DFT results

Formula & Case & Functional & Remark & Lower limit of log10 of the uptake rate on Ru(0001) over that on SiO2 (250 °C) & Lower limit of log10 of the uptake rate on Ru(0001) over that on SiO2 (350 °C) & Upper limit of log10 of the uptake rate on Ru(0001) over that on SiO2 (250 °C) & Upper limit of log10 of the uptake rate on Ru(0001) over that on SiO2 (350 °C) \\
\hline
clean Ru(0001) surface versus an a-SiO₂ surface with 4.1 OH groups per nm² & initial uptake of tricarbonyl(trimethylenemethane)ruthenium after the inhibitor aniline (100 Pa; a layer with a one-molecule gap in each cell wherever it stays), precursor partial pressure 10 Pa & transition-state theory on optB88-vdW//r²SCAN+rVV10 (no better than guessing on published processes) & r2SCAN+rVV10 missed its lab check on sticking probabilities; first steps on ideal surfaces, not a film's selectivity; one patch of a glass that a learned potential made; the limits are for a further step that takes 1 s or no time; the reference surface relaxed to a lower form; the slab has a lower form; this approach missed its lab check on selectivity; uptake on Ru(0001) may be too high & 4.7 & 4.8 & 6.9 & 8.7 \\